With r2SCAN meta-GGA, we obtain for Al4SrSb2O12 in I4/m an avg. Bader charge (Sr) of 1.73 e, an avg. Bader charge (Al) of 2.59 e, an avg. Bader charge (Sb) of 3.09 e and an avg. Bader charge (O) of -1.52 e.